Computed values

At the r2SCAN+rVV10 level, a cluster of 2 Cu atoms on the bare TiN(100) surface (lowest form found, unreacted with the surface) (remark: this method missed its lab check) shows a binding energy per atom against isolated adatoms (positive if bound) of 0.57 eV, an energy to detach one atom as an isolated adatom of 1.13 eV, an energy per atom relative to the bulk metal of 1.62 eV and a binding energy per atom against free atoms (positive if bound) of 2.52 eV.

At the r2SCAN+rVV10 level, Au_2 on bare Si(100)-p(2×2) with tilted (buckled) dimers (lowest form found, unreacted with the surface) (remark: this method missed its lab check; may include a change of the surface itself; a much lower form may have been missed) shows a binding energy per atom against isolated adatoms (positive if bound) of 0.06 eV, an energy to detach one atom as an isolated adatom of 0.13 eV, an energy per atom relative to the bulk metal of 0.01 eV and a binding energy per atom against free atoms (positive if bound) of 3.81 eV.